Calculated properties

* cubic gold (Au) [Fm3̄m, cubic], hydrogen–vacancy defect pair (Hᵢ–v_Au): PBEsol (remark: not checked against measurements) site energy of H relative to its most favourable site, E_f − E_f,min 0.28 eV